Task: estimate the HSE06 result for Ru substituting for Ti in rhombohedral BaTiO3 (space group R3m) (1 in 9).
Answer: calculated gap between filled and empty levels 1.634 eV, net spin moment of the cell 2 μB and largest spin moment on one atom 1.505 μB

Task: estimate the BLYP result for orthorhombic ordered Ga0.6Al0.4P0.8Sb0.2(100) (space group Imm2, orthorhombic) (7.9 Å thick).
Answer: electron affinity 3.63 eV

Task: estimate the r²SCAN result for tetragonal AcZnAsO(101) (space group P4/nmm, tetragonal) (11.3 Å thick).
Answer: electron affinity 1.55 eV

Task: estimate the SevenNet-l3i5 (machine-learned potential) result for the (110) surface of BaMgGe (space group P213) (10.2 Å film).
Answer: surface energy 0.36 J/m²

Q: What does PBEsol give for orthorhombic GaAlNAs(100) (space group Pmn2_1, orthorhombic) (8.7 Å thick)?
A: The surface energy is 0.71 J/m².

Q: What does PBEsol give for the neutral yttrium self-interstitial (Y_i) in trigonal Ba3YNb2O9 (space group P-3m1, trigonal) (30 atoms per supercell)?
A: The largest shift of a host atom is 1.117 Å.

Q: What does vdW-DF3-opt2 give for a potassium dopant on a barium site (K_Ba) in hexagonal BaMgAu (space group P-6m2, hexagonal) (on 1 of 8 sublattice sites)?
A: The density of states within about 0.4 eV of the Fermi level is 0.709 states/eV per atom.

Task: estimate the LDA result for hexagonal MgZrAl(10-10) (space group P-62m, hexagonal) (13.6 Å thick).
Answer: calculated band gap 0.00 eV

Q: What does PBEsol give for tetragonal TaRuO4(110) (space group I4_1md, tetragonal) (9.6 Å thick)?
A: The density of states within about 0.2 eV of the Fermi level is 0.409 states/eV per atom, the spin polarisation near the Fermi level is -13.27 % and the largest spin moment on one atom is 0.585 μB.

Q: What does LDA give for a copper dopant on an antimony site (Cu_Sb) (5-fold site) in orthorhombic antimony sulfide (on 1 of 16 sublattice sites)?
A: The net spin moment of the cell is 0.000 μB and the largest spin moment on one atom is 0.000 μB.

Task: estimate the HSE06 result for beta-strontium cyanamide (space group R-3m, rhombohedral).
Answer: calculated smallest direct gap 5.350 eV

Q: What does HSE06 give for tetragonal ZrCuGeAs (space group P4/nmm, tetragonal)?
A: The density of states within about 0.4 eV of the Fermi level is 0.138 states/eV per atom.